Within TASK, N-vacancy defect near the interface between Al2O3 and Al0.25Ga0.75N(0001) (in the Al0.25Ga0.75N, 1.5 Å away from interface 1 with Al2O3, gallium face (0001)) (remark: one site in one model; a metastable level in HSE06; the defect moves or rebonds away from this site; includes a wider rearrangement of the stack; an unsure charge correction; the same calculation in HSE06 missed its lab check) is found to have a (+2/+1) charge transition level above the VBM of Al0.25Ga0.75N of 1.31 eV.
Within TASK, an Si₂=Se• centre in place of the Si₂=N• dangling bond near the interface of Si3N4 on the polar faces of Al0.25Ga0.75N (N-face (000-1) Al0.25Ga0.75N/a-Si3N4 interface 2, 1.8 Å into the Si3N4) (remark: one site in one model; the glass itself may hold the carrier; the same calculation in HSE06 missed its lab check) is found to have a (+1/0) charge transition level above the VBM of Al0.25Ga0.75N of 0.86 eV.
Within TASK, V_Ga near the interface of SiO2 on polar Al0.25Ga0.75N surfaces (in Al0.25Ga0.75N, 3.9 Å from interface 2 (Al0.25Ga0.75N (000-1), N face, against SiO2), 4 N neighbours) (remark: one site in one model; one charge is only metastable; the defect moves or rebonds away from this site; includes a wider rearrangement of the stack; not converged with the cell's size; the same calculation in HSE06 missed its lab check) is found to have a (+4/+3) charge transition level above the VBM of Al0.25Ga0.75N of -0.42 eV.